Cs2TiSe3 (space group Cmcm), +1% biaxial strain in the (010) plane by SG4 -> strain-induced change in total energy 0.716 meV/atom, half-trace of the in-plane stress tensor (compression negative) 0.393 GPa
CdI2-type silicon disulfide, under uniaxial strain of +0.75% in the [11-20] direction by PET-OMAD-S+D3(BJ) (machine-learned potential) -> strain-induced change in total energy 0.555 meV/atom, uniaxial stress σ (positive in tension) 1.425 GPa
cubic diamond (carbon), under uniaxial strain of -2.4% in the [111] direction by rev-vdW-DF2 -> strain-induced change in total energy 12.61 meV/atom, uniaxial stress σ (positive in tension) -30.03 GPa
CaCdAsH (space group P6_3mc), under uniaxial strain of +0.5% in the [11-20] direction by DFT (PBEsol) -> strain-induced change in total energy 0.128 meV/atom, uniaxial stress σ (positive in tension) 0.422 GPa
SrMg2Sn2 (space group I4/mmm), under uniaxial strain of -1.2% in the [110] direction by MACE-MPA-0 (machine-learned potential) -> strain-induced change in total energy 0.657 meV/atom, uniaxial stress σ (positive in tension) -0.636 GPa
Ca3SiO (space group Imma), (001) biaxial strain, ε∥ = +2%, ε⊥ = 0 by r2SCAN meta-GGA -> strain-induced change in total energy 8.046 meV/atom, half-trace of the in-plane stress tensor (compression negative) 2.966 GPa
B1 hafnium carbide, under uniaxial strain of +1.5% in the [110] direction, other dimensions fixed by PET-OMat-S (machine-learned potential) -> strain-induced change in total energy 3.804 meV/atom, uniaxial stress σ (positive in tension) 6.464 GPa
ScSbNi2O6 (space group R3), (11-20) biaxial strain, ε = -1.5% by SevenNet-l3i5 (machine-learned potential) (remark: not the ground state) -> strain-induced change in total energy 4.205 meV/atom, half-trace of the in-plane stress tensor (compression negative) -4.061 GPa
Ba3Sc2Cu2O5S2 (space group I4/mmm), under uniaxial strain of -2.25% in the [001] direction by r2SCAN+D3(BJ)-ATM -> strain-induced change in total energy 1.992 meV/atom, uniaxial stress σ (positive in tension) -1.730 GPa
LiAgAl2Se4 (space group I-42m), +1.8% shear, axes [110] and [001] by PET-OMAD-S (machine-learned potential) -> strain-induced change in total energy 0.431 meV/atom, shearing stress (τ) 0.339 GPa
SrAsH (space group P2_1/m), (010) biaxial strain, ε = -1.6% by r2SCAN meta-GGA -> strain-induced change in total energy 2.626 meV/atom, half-trace of the in-plane stress tensor (compression negative) -1.204 GPa
FeB-type titanium monosilicide (space group Pnma), (100) biaxial strain, ε = +1.6% by PET-MAD-S 1.6 (machine-learned potential) -> strain-induced change in total energy 6.622 meV/atom, half-trace of the in-plane stress tensor (compression negative) 4.362 GPa
ordered PtSe0.5S0.5 (space group Fmmm), under uniaxial strain of -1.5% in the [100] direction by OFR2 -> strain-induced change in total energy 1.946 meV/atom, uniaxial stress σ (positive in tension) -1.978 GPa
Cs2GeCl5I (space group I4mm), (110) biaxial strain, ε = +0.75% by PET-OMAD-S (machine-learned potential) -> strain-induced change in total energy 0.189 meV/atom, half-trace of the in-plane stress tensor (compression negative) 0.120 GPa
TiGeO4 (space group Cmmm), -1.5% uniaxial strain along [001] by DFT (PBEsol) -> strain-induced change in total energy 3.108 meV/atom, uniaxial stress σ (positive in tension) -6.526 GPa
K2LaYO4 (space group P2/m), +2.25% shear, axes [010] and [001] by vdW-DF3-opt2 -> strain-induced change in total energy 0.942 meV/atom, shearing stress (τ) 0.779 GPa
trigonal selenium (space group P3_121), (11-20) biaxial strain, ε∥ = +1.6%, ε⊥ = 0 by PBEsol+D3 (remark: doubtful: it relaxed to a cell whose proportions differ from the given one's by over 8%) -> strain-induced change in total energy 3.767 meV/atom, half-trace of the in-plane stress tensor (compression negative) 1.755 GPa
ordered In0.6Ga0.4As0.2Sb0.8 (space group R3m), under uniaxial strain of -2.25% in the [0001] direction, other dimensions fixed by DFT (PBEsol) -> strain-induced change in total energy 4.584 meV/atom, uniaxial stress σ (positive in tension) -2.138 GPa
2H-gallium arsenide, (11-20) biaxial strain, ε = -1.5% by PET-OMAD-S+D3(BJ) (machine-learned potential) -> strain-induced change in total energy 4.147 meV/atom, half-trace of the in-plane stress tensor (compression negative) -2.055 GPa
In7P6Sb (space group R3m), +1.5% shear, axes [1-100] and [11-20] by DFT (PBEsol) -> strain-induced change in total energy 0.443 meV/atom, shearing stress (τ) 0.422 GPa
AgHSe (space group Aem2), (100) biaxial strain, ε = +3% by rVV10 -> strain-induced change in total energy 2.180 meV/atom, half-trace of the in-plane stress tensor (compression negative) 0.503 GPa
AlB2N3 (space group P-4m2), (001) biaxial strain, ε = +1% by OFR2 -> strain-induced change in total energy 2.563 meV/atom, half-trace of the in-plane stress tensor (compression negative) 5.904 GPa
ordered In0.6Al0.4Sb0.4As0.6 (space group R3m), under uniaxial strain of +2% in the [1-100] direction, other dimensions fixed by r2SCAN+D3(BJ)-ATM -> strain-induced change in total energy 3.472 meV/atom, uniaxial stress σ (positive in tension) 1.947 GPa
BN (space group F-43m), -1% uniaxial strain along [001] by r2SCAN+D3(BJ) -> strain-induced change in total energy 1.401 meV/atom, uniaxial stress σ (positive in tension) -7.668 GPa
K2GeCl6 (space group I4/m), +4.5% shear, axes [100] and [001] by PET-MAD-S 1.6 (machine-learned potential) -> strain-induced change in total energy 1.841 meV/atom, shearing stress (τ) 0.496 GPa
CsTlCu2Br3Cl (space group P1), (001) biaxial strain, ε = +1.2% by DFT (PBEsol) -> strain-induced change in total energy 0.415 meV/atom, half-trace of the in-plane stress tensor (compression negative) 0.163 GPa
In2GeTe (space group I-42d), +0.8% biaxial strain in the (001) plane by vdW-DF-cx -> strain-induced change in total energy 0.685 meV/atom, half-trace of the in-plane stress tensor (compression negative) 0.366 GPa
Al2BAs3 (space group Imm2), +0.5% biaxial strain in the (100) plane by PBEsol+D3 -> strain-induced change in total energy 0.606 meV/atom, half-trace of the in-plane stress tensor (compression negative) 1.072 GPa
ordered Al2S2Te0.5Se0.5 (space group Cm), (100) biaxial strain, ε∥ = -4.5%, ε⊥ = 0 by rVV10 -> strain-induced change in total energy 47.44 meV/atom, half-trace of the in-plane stress tensor (compression negative) -7.975 GPa
ordered In0.75Al0.25Sb0.5As0.5 (space group R3m), (0001) biaxial strain, ε = +2.4% by MACE-MPA-0 (machine-learned potential) -> strain-induced change in total energy 9.782 meV/atom, half-trace of the in-plane stress tensor (compression negative) 2.062 GPa
rhombohedral lanthanum aluminate, under uniaxial strain of +2.4% in the [1-100] direction by DFT (PBEsol) -> strain-induced change in total energy 5.333 meV/atom, uniaxial stress σ (positive in tension) 6.878 GPa
TiMnRhGe (space group F-43m), +0.8% biaxial strain in the (001) plane by DFT-LDA -> strain-induced change in total energy 2.119 meV/atom, half-trace of the in-plane stress tensor (compression negative) 3.356 GPa